Computed values

We ran GGA-PBE on a Ni3GeSi2(001) slab (Pmmn, No. 59) (4.8 Å film) and found that its mean distance to the nearest neighbour is 2.319 Å, its distance between the film's outermost nuclei is 3.006 Å and its shortest distance between two atoms is 2.287 Å.
When a Si2CGe(100) slab (P-4m2, No. 115) (15.6 Å film) is calculated with GGA-PBEsol, the mean distance to the nearest neighbour is 2.056 Å, the distance between the film's outermost nuclei is 15.54 Å and the shortest distance between two atoms is 1.828 Å.
We ran GGA-PBE on the (100) facet of nisbite (nickel diantimonide) (7.8 Å film) and found that its mean distance to the nearest neighbour is 2.484 Å, its distance between the film's outermost nuclei is 7.426 Å and its shortest distance between two atoms is 2.458 Å.
When the (010) facet of Na2Zn2S3 (sodium zinc sulfide) (P2_1/c, No. 14) (10.6 Å film) is calculated with GGA-PBEsol, the mean distance to the nearest neighbour is 2.401 Å, the distance between the film's outermost nuclei is 9.088 Å and the shortest distance between two atoms is 2.207 Å.